Crystal; Space group; Theory; Elastic modulus C33 [GPa]; Elastic modulus C44 [GPa]; VRH Poisson's ratio; Polycrystalline longitudinal sound velocity [km/s]; Isotropic aggregate V_S [km/s]; Debye temperature from elastic wave velocities [K]
ZrNiSi2; P4/nmm; DFT-PBEsol; 196.1; 124.6; 0.239; 6.810; 3.990; 535.9